Computed values

formula & space group & system & method & remark & result \\
\hline
ordered Cs$_{0.5}$Rb$_{0.5}$O & C2 & C2 atomic arrangement with 62% mixed pairs & TASK & - & hole effective mass (harmonic mean over directions) 5.048 mₑ \\
Hf2GeSiO8 & I-4 & +1.5% biaxial strain in the (001) plane & SCAN & doubtful & hole effective mass (harmonic mean over directions) 1.552 mₑ \\
C$_5$H$_5$NTe$_3$ & P-1 & - & optPBE-vdW & - & hole effective mass (harmonic mean over directions) 1.056 mₑ \\
C12H6S6 & C2/c & on the lattice of C12H6Se6 & r²SCAN+D3(BJ)-ATM+SOC & doubtful & hole effective mass (harmonic mean over directions) 4.473 mₑ \\
YGaO$_3$ & R3c & - & PBEsol & - & hole effective mass (harmonic mean over directions) 2.412 mₑ \\
CsGaTe$_2$ & Ama2 & +0.75% shear, axes [100] and [001] & r2SCAN & - & hole effective mass (harmonic mean over directions) 0.922 mₑ; elastic strain energy -0.002 meV per atom; shear stress 0.001 GPa \\
ScGeBiTe4 & - & sheet, +0.5% biaxial strain in its plane & LDA & - & hole effective mass (harmonic mean over directions) 0.471 mₑ \\
ZrTeSe$_4$ & C2/m & (100) plane strained biaxially by -1.5% & r²SCAN+D3(BJ) & - & hole effective mass (harmonic mean over directions) 0.184 mₑ; elastic strain energy 4.781 meV per atom; average in-plane stress (tensile positive) -1.913 GPa \\
Cs$_2$PbF$_6$ & Fm-3m & - & LDA & doubtful & hole effective mass (harmonic mean over directions) 6.355 mₑ \\
Pb4Zn2S3Te3 & P3m1 & at 3 GPa & r2SCAN & - & hole effective mass (harmonic mean over directions) 0.353 mₑ \\
MgAgAlSe$_3$ & Cm & - & MS0 & - & hole effective mass (harmonic mean over directions) 0.974 mₑ \\
cubic perovskite KMnCl$_3$ & - & (111) plane strained biaxially by -2% & HISS & doubtful & hole effective mass (harmonic mean over directions) 0.992 mₑ \\
As2O5 & P63/mmc & - & r²SCAN+D3(BJ) & doubtful & hole effective mass (harmonic mean over directions) 1.822 mₑ \\
monoclinic LaNbO$_4$ & - & +2.25% shear, axes [100] and [010] & r²SCAN+D3(BJ)-ATM+SOC & - & hole effective mass (harmonic mean over directions) 1.846 mₑ \\
Sc$_4$AlSiNO$_8$ & P2$_1$/c & - & HSE06 & doubtful & hole effective mass (harmonic mean over directions) 3.872 mₑ \\
demicheleite-(Br) (BiSBr) & - & (010) plane strained biaxially by +1.2% & rev-vdW-DF2 & doubtful & hole effective mass (harmonic mean over directions) 1.029 mₑ \\
scheelite-type ZrSiO$_4$ & - & (110) plane strained biaxially by +0.75% & PBEsol & - & hole effective mass (harmonic mean over directions) 1.528 mₑ; elastic strain energy 1.238 meV per atom; average in-plane stress (tensile positive) 3.046 GPa \\
MgCl2 & - & sheet, +0.5% biaxial strain in its plane & WC & - & hole effective mass (harmonic mean over directions) 0.982 mₑ; elastic strain energy 0.296 meV per atom; mean in-plane stress (σ$_{xx}$ + σ$_{yy}$)/2 (negative in compression) 0.242 N/m \\
α-PbO & P4/nmm & +6.75% shear, axes [100] and [001] & HISS & doubtful & hole effective mass (harmonic mean over directions) 2.588 mₑ \\
ordered Ga$_{0.8}$Al$_{0.2}$P & R3m & (0001) plane strained biaxially by +2.4% & r2SCAN & - & hole effective mass (harmonic mean over directions) 0.257 mₑ \\
HgZn4S2Te3 & Cm & -2.25% biaxial strain in the (001) plane, other dimensions held & r2SCAN & - & hole effective mass (harmonic mean over directions) 0.231 mₑ; elastic strain energy 11.45 meV per atom; average in-plane stress (tensile positive) -3.210 GPa \\
LaLuCu$_2$O$_4$ & P-3m1 & - & SCAN & doubtful & hole effective mass (harmonic mean over directions) 1.673 mₑ \\
C$_{14}$H$_{12}$Br$_4$ & P-1 & - & HSE06+D3 & doubtful & hole effective mass (harmonic mean over directions) 2.160 mₑ \\
Si$_2$HCl$_5$ & P2$_1$/c & - & r2SCAN & - & hole effective mass (harmonic mean over directions) 3.512 mₑ \\
Na$_2$Li$_4$UO$_6$ & P-3m1 & - & r2SCAN & - & hole effective mass (harmonic mean over directions) 3.197 mₑ \\
PbC$_2$O$_4$ & C2/c & under biaxial strain of +1.6% in the (010) plane, other dimensions fixed & rev-vdW-DF2 & - & hole effective mass (harmonic mean over directions) 1.722 mₑ; elastic strain energy 1.159 meV per atom; average in-plane stress (tensile positive) 1.272 GPa \\
ordered CdSe$_{0.125}$Te$_{0.875}$ & Pmm2 & - & LDA & - & hole effective mass (harmonic mean over directions) 0.096 mₑ \\
NaLiBeGeSe$_4$ & I-4 & +1% axial strain in the [001] direction & r2SCAN & - & hole effective mass (harmonic mean over directions) 0.642 mₑ \\
SbAs$_3$Se$_6$ & P2$_1$/m & +1.6% axial strain along [100] at fixed cross-section & rev-vdW-DF2 & - & hole effective mass (harmonic mean over directions) 0.543 mₑ; elastic strain energy 0.942 meV per atom; uniaxial tensile stress (negative in compression) 0.803 GPa \\
Mg$_2$ZrSnN$_4$ & P2/m & - & MS-PBEl & - & hole effective mass (harmonic mean over directions) 0.756 mₑ \\
γ-TeO$_2$ & - & - & TM & - & hole effective mass (harmonic mean over directions) 3.663 mₑ \\
ZnNbVO$_6$ & Cm & +2% axial strain in the [100] direction & LDA & - & hole effective mass (harmonic mean over directions) 2.021 mₑ \\